Simulation summary

| formula | space group | case | functional | remark | result |
|---|---|---|---|---|---|
| PdNiSi4 | R-3m | neutral Pd-on-Ni antisite, 24-atom cell | DFT-PBEsol | - | DOS within ~0.4 eV of EF 0.312 states/eV per atom |
| TaNbSe2Te2 | P-6m2, no. 187 | Nb-site Al, 1 in 4 | DFT-PBE | - | DOS within ~0.4 eV of EF 0.691 states/eV per atom |
| iridium dioxide | P4_2/mnm, no. 136 | neutral C interstitial, 24-atom cell | DFT-PBEsol | - | DOS within ~0.4 eV of EF 0.479 states/eV per atom |
| TiMoS4 | P-6m2, no. 187 | neutral interstitial S, 24-atom cell | PBE+D3(BJ) | - | DOS within ~0.4 eV of EF 0.243 states/eV per atom |
| WMoGe2Si2 | Cmmm, no. 65 | Ge-site Sb, 1 in 12 | DFT-r2SCAN | - | DOS within ~0.4 eV of EF 0.160 states/eV per atom |
| TiNbGe2 | Cmmm, no. 65 | - | DFT-PBEsol | - | DOS within ~0.4 eV of EF 0.577 states/eV per atom |
| Re2N | P6_3/mmc, no. 194 | neutral B interstitial, 24-atom cell | DFT-PBEsol | - | DOS within ~0.4 eV of EF 0.393 states/eV per atom |
| Ga2InAsSb2 | P3m1, no. 156 | - | DFT-r2SCAN | - | DOS within ~0.4 eV of EF 0.060 states/eV per atom |
| La2Pd4Ga3Al3 | P6/mmm, no. 191 | - | DFT (LDA) | - | DOS within ~0.4 eV of EF 0.439 states/eV per atom |
| C15 ZrMo2 | Fd-3m | Nb substituting for Mo, 25% Nb | DFT-r2SCAN | - | DOS within ~0.4 eV of EF 0.735 states/eV per atom |
| LuFeGaO4 | R3m, no. 160 | neutral Fe-on-Lu antisite defect, 28-atom cell | DFT-PBEsol | doubtful | DOS within ~0.4 eV of EF 0.433 states/eV per atom; degree of spin polarisation around EF -98.19 % |
| NbWGeSi3 | Amm2, no. 38 | - | DFT-PBEsol | - | DOS within ~0.4 eV of EF 0.281 states/eV per atom |
| Ge9Sn | R3m, no. 160 | neutral Ge monovacancy (site 4 of 9), 30-atom cell | PW91 | - | DOS within ~0.4 eV of EF 0.236 states/eV per atom |
| WMo3Pt2Ag2 | Pm, no. 6 | Ag-site Mg (next to 2 Ag, 6 Mo and 4 Pt), 25% Mg | DFT-PBE | - | DOS within ~0.4 eV of EF 0.796 states/eV per atom |
| HfNbAlC | P-3m1 | - | DFT-PBEsol | - | DOS within ~0.4 eV of EF 0.343 states/eV per atom |
| Nb2SC MAX phase | - | - | DFT-PBEsol | - | DOS within ~0.4 eV of EF 0.441 states/eV per atom |